First-principles data

amorphous InGaZnO₄, Zn atom (bonded to 4 O; 3.64 Å from the defect) at interstitial H (charge -1; as a hydroxyl; nearest metals Zn at 2.3 Å, Zn at 2.5 Å, Zn at 2.6 Å, In at 2.7 Å and Ga at 3.3 Å)
functional: LAK on r2SCAN geometries
remark: such values missed their lab check; a learned potential made the glass; it may ionize in a larger cell; metals trap two of the electrons, and in HSE06 such forms are almost never as stable as charge +1
nuclear quadrupole coupling constant C_Q of ⁶⁷Zn: 17.1 MHz